According to PET-OMat-S (machine-learned potential), LiNaS2Zn in P3m1 has a Tr(κ_L)/3 at room temperature of 2.552 W/mK, a phonon thermal conductivity perpendicular to the c-axis at room temperature of 3.127 W/mK, a c-axis κ_lat at room temperature of 1.403 W/mK and a mean κ_lat of the monoisotopic crystal at room temperature of 2.585 W/mK.
At the PET-OMAD-S (machine-learned potential) level, CrB-type YGe in Cmcm (remark: without LO-TO splitting) shows a highest Γ-point phonon frequency of 207 cm^-1.
At the PET-OMAD-S+D3(BJ) (machine-learned potential) level, CdZn4SeTe4 in R3m shows a Hill shear modulus of 21.02 GPa, an E_VRH of 55.71 GPa, a stiffness matrix element C11 of 84.93 GPa, a stiffness matrix element C12 of 37.33 GPa, a stiffness matrix element C13 of 33.94 GPa and a stiffness matrix element C33 of 98.66 GPa.
At the DFT-HSE06 level, AuBi2Ga in R3m shows a lowest optical phonon frequency at Γ (imaginary shown as negative) of 26.05 cm^-1.
At the DFT-PBEsol level, MgCd7SSe7 in P3m1 (-1.5% biaxial strain in the (0001) plane) shows a volume of 27 Å³/atom.
According to DFT-PBEsol, Nb8TaW3 in C2/m has an electronic density of states near the Fermi level (within about 0.4 eV) of 1.057 states/eV per atom, a Hill shear modulus of 46.00 GPa, an E_VRH of 128.7 GPa, a maximum zone-centre vibrational frequency of the computational cell of 233.4 cm^-1, an alloy formation enthalpy from the I4/mmm parent compounds Nb2W and Nb2Ta of 4.220 meV/atom and a Voigt-Reuss-Hill Poisson ratio ν_VRH of 0.399.
According to DFT-r2SCAN, Al3Ir in P2/c has a density ρ of 7.856 g/cm³, an average distance from each atom to its closest neighbor of 2.617 Å, a unit-cell parameter a of 4.594 Å, a length of lattice vector b of 5.378 Å, a cell length c of 4.935 Å and a β angle of the conventional unit cell of 108.7 degrees.
According to DFT-HSE06, BeSeTeZn in Pmm2 (+3.6% axial strain in the [001] direction) has a calculated minimum direct band gap of 2.286 eV.
At the MACE-MPA-0 (machine-learned potential) level, PbSnTi2Zr2 in I4mm shows a heat of formation of -0.3 eV per atom.
According to optB88-vdW, Ba2H2Se in P-3m1 has a CBM effective mass of 0.63 m_e.
At the r²SCAN+D3(BJ)-ATM level, LuN2O3Sc3 in Cm shows a CBM effective mass of 1.12 m_e.
At the N12 level, hcp Ru in P63/mmc (+1.5% uniaxial strain along [0001]) (remark: doubtful) shows a strain energy per atom of 4.670 meV/atom.
According to DFT-PBEsol, Cd2Hg2MgS6Zn in Cm ((001) biaxial strain, ε = -3%) has a volume of 23 Å³/atom.
According to PET-OMat-S (machine-learned potential), Ba2Sb in I4/mmm (-1.5% axial strain in the [110] direction) has a strain energy per atom of 1.145 meV/atom and a uniaxial tensile stress (negative in compression) of -0.567 GPa.
According to r²SCAN+D3(BJ), PdRb2SSe in C2/m (remark: doubtful: it includes the strain energy of another functional's geometry) has an alloy formation enthalpy from the Immm parent compounds Rb2PdS2 and Rb2PdSe2 of 5.915 meV/atom.
At the HSE12 level, Mg3Mn3Se4Te2 in P3m1 (remark: not the ground state) shows a magnetization M of 1.2 μB/atom.
At the DFT-r2SCAN level, O2Si in P21/c ((100) biaxial strain, ε = -1.5%) shows a longest O–X distance (X = first-shell neighbor) of 1.615 Å and an out-of-plane strain normal to (100) of 0.306 %.
According to PET-OMat-S (machine-learned potential), ZrTaRu in I4mm has a volume of 18 Å³/atom.
According to r²SCAN+D3(BJ)-ATM, OSSb2Te in C2/m has a heat of formation of -0.6 eV per atom.
At the DFT-r2SCAN level, In2SnTe in I-42d (remark: doubtful: the gap is so narrow that the bands may be crossed or inverted) shows a calculated minimum direct band gap of 0.032 eV.
At the DFT-HSE06 level, AlGa3GeAs2Se in Cm shows a calculated bandgap energy of 1.5 eV.
According to DFT-HSE06, As2AuIn3Te2 in P-4m2 (under 8 GPa) has a volume of 27 Å³/atom.
At the DFT-r2SCAN level, GaIn4Sb5 in R3m shows a density ρ of 5.562 g/cm³, an average distance from each atom to its closest neighbor of 2.782 Å, a unit-cell parameter a of 4.579 Å, a cell length c of 56.13 Å and a mean distance between the antimony site and the 4 closest atoms of 2.805 Å.
At the HISS level, O7Si2SrTi in Cmcm (-0.75% axial strain in the [001] direction) shows a calculated minimum direct band gap of 6.945 eV, a strain energy per atom of 0.608 meV/atom and a uniaxial tensile stress (negative in compression) of -2.097 GPa.
According to DFT-r2SCAN, Cd2SSe3TeZn3 in Cm has a volume of 25 Å³/atom.
At the DFT-r2SCAN level, MgPt2Y in Fm-3m shows an electronic density of states near the Fermi level (within about 0.2 eV) of 0.459 states/eV per atom, an average electron speed at the Fermi level of 8.004 10⁵ m/s, a direction-averaged Drude plasma frequency of 7.034 eV and a ⟨ρλ⟩ (orientational average) of 8.933 10⁻¹⁶ Ω m².
At the PET-OMat-S (machine-learned potential) level, MgCdO2 in R3m (+1.2% biaxial strain in the (0001) plane) shows a strain energy per atom of 2.164 meV/atom and a mean in-plane stress σ_∥ (positive = tensile) of 1.923 GPa.
According to DFT-r2SCAN, AgCdO4P in I-4 has an ε(0) of 7.
At the DFT-HSE06 level, N3Na in R-3m (initial space group R-3m) shows a calculated bandgap energy of 5.5 eV.
At the r²SCAN+SOC level, Th4N4BrCl3 in I4mm shows a heat of formation of -2.4 eV per atom.
According to WC, Hg2MgTe3 in Cmc21 has a lowest optical phonon frequency at Γ (imaginary shown as negative) of 24.38 cm^-1.
At the HISS level, Ga2In2S3Se in Cm ((100) biaxial strain, ε = +3%) shows a calculated bandgap energy of 1.6 eV.